Calculated properties

| Formula | System | Method | Remark | Maximum O displacement from the ideal position [Å] |
|---|---|---|---|---|
| anatase TiO$_2$ co-doped with 1 B and 1 Ta on Ti sites per 16 formula units | lowest in energy of the arrangements tried, cell shape and volume relaxed, space group P1 | r2SCAN+rVV10 | not checked against measurements | 0.42 |
| Sr$_5$Ti$_4$O$_{13}$:Pb (Ruddlesden-Popper structure, 4 Pb in place of Sr per 2 f.u.) | lowest-energy configuration in the search, zero-stress geometry, symmetry P$\bar{1}$ | r2SCAN+rVV10 | not checked against measurements | 0.65 |